With r2SCAN+rVV10, we obtain for cubic CoSi(100) on trigonal SrZn2As2(0001) a shortest distance across the interface of 2.38 Å and an interface dipole Δ of 0.35 eV.

Calculations on Fm-3m NdSb(100) on P21/c Ba3P14(010) with r2SCAN+rVV10 yield a shortest distance across the interface of 2.81 Å and an interface dipole Δ of -0.17 eV.